Simulation summary

r²SCAN+rVV10 gives w-Al0.83Sc0.17N:Gd with Gd at 16.7% of cation sites (fully relaxed, single Al32Sc8Gd8N48 SQS) a volume per cation of 24.26 Å^3, a lattice parameter ratio c/a of 1.545 and a mean wurtzite internal parameter u of 0.3924.

PBEsol at r²SCAN's lattice gives a hydrogen–vacancy defect pair (H_i–V_O) in monoclinic hafnium(IV) oxide [P21/c] (charge -2, at a 4-fold site of O, C1 symmetry, local vibrational mode: the 3rd highest of 3) (remark: may lie within the host's longitudinal optical band) a ν_harm of 793 cm⁻¹.

RPBE//rev-vdW-DF2 predicts that Al(CH3CH(CH2)CH3)Br2 adsorbed on Al-terminated Al3Ta(110) (remark: the same calculation in rev-vdW-DF2 missed its lab check on binding energies) has a G_ads (harmonic), 10 Pa, 200 °C of 0.45 eV, a G_ads (harmonic), 10 Pa, 300 °C of 0.74 eV and a G_ads (harmonic), 10 Pa, 400 °C of 1.03 eV.

r²SCAN gives R3m InGaZnO4 with F substituted for 1.56% of the O atoms (7.7×10²⁰ cm⁻³) (crystal with Ga and Zn in separate layers, periodic array of neutral dopants, site beside 1 Ga and 3 Zn, at the undoped r2SCAN lattice, site symmetry 3m, no spin-orbit coupling) (remark: not checked against measurements; another form is close in energy, and other methods may prefer it) a doped-to-undoped band velocity ratio at the Fermi surface, corrected for supercell band folding of 1, a spectral weight retained by the unfolded band at E_F of 99 %, a proportion of the band's wavefunction weight on F sites at E = E_F of 0.4 % and a fraction of the band on the replaced host atom prior to doping, at the Fermi surface of 0.7 %.

PBEsol gives polar orthorhombic (Pca21) Hf0.5Zr0.5O2 with Ga on 6.25% of the cation sites and F on 3.12% of the anion sites (zero stress, single Hf15Zr15Ga2O62F2 SQS cell, homogeneous polarization switching with polar and spacer layers interchanged) (remark: not checked against measurements; another path to the same state is lower) a ferroelectric switching barrier of 86.5 meV per formula unit.

r²SCAN gives an O atom (bonded to 1 In and 2 Ga; 3.97 Å from the defect) at an O vacancy (charge +2; the missing O was bonded to 2 In, 1 Ga and 1 Zn; nearest metals In at 2.1 Å, Ga at 2.2 Å, Zn at 2.5 Å, Zn at 3.6 Å and In at 3.6 Å) in a-In–Ga–Zn–O with cation ratio In:Ga:Zn = 1:3:2 (remark: not checked against measurements; a learned potential made the glass; without the cell's charged background, about 0.2 eV higher per unit of positive charge; with the core hole its sign may differ) a ΔE_B(O 1s, initial state) with respect to the pristine-film O average of 0.41 eV and an O 1s binding energy shift in the initial-state approximation, relative to the same atom without the defect of -0.20 eV.

harmonic transition-state theory on rev-vdW-DF2 predicts that the reaction TiCpCl2* → TiCl2* + (Cp)* on Al-terminated γ-TiAl(110) (remark: this method missed its lab check on barriers) has a base-10 logarithm of the forward reaction rate constant in s⁻¹ at 200 °C of -0.5, a base-10 logarithm of the forward reaction rate constant in s⁻¹ at 300 °C of 1.9, a base-10 logarithm of the forward reaction rate constant in s⁻¹ at 400 °C of 3.7 and a log10 of the reverse rate constant in s⁻¹ at 300 °C, per site at unit coverages of 7.7.

B2GP-PLYP-D3(BJ)//ωB97X-D3(BJ) predicts that the gas-phase ion-pair formation e⁻ + SnCl4(NHMe2) → SnCl4⁻ + HNMe2⁺ + e⁻ (remark: not checked against measurements) has an E_th (thermochemical, 0 K) of 6.61 eV.